HSE06 (partly with r2SCAN force constants) + T-matrix and Boltzmann transport run on 3C-SiC in F-43m, interstitial Fe, charge +2, no free-carrier scattering, 1e20 defects/cm³ (remark: the same calculation in r2SCAN missed its lab check on dopants that give free carriers; the defect's scattering is probably a little low) finished: mean phonon-defect scattering rate τ⁻¹ at 2 THz from the force-constant perturbation V_K alone = 0.035 ns⁻¹, mean phonon-defect scattering rate τ⁻¹ at 3 THz from the force-constant perturbation V_K alone = 0.20 ns⁻¹, mean phonon-defect scattering rate τ⁻¹ at 4 THz from the force-constant perturbation V_K alone = 0.71 ns⁻¹, mean phonon-defect scattering rate τ⁻¹ at 6 THz from the force-constant perturbation V_K alone = 5.2 ns⁻¹, mean phonon-defect scattering rate τ⁻¹ at 8 THz from the force-constant perturbation V_K alone = 65 ns⁻¹, mean phonon-defect scattering rate τ⁻¹ at 12 THz from the force-constant perturbation V_K alone = 110 ns⁻¹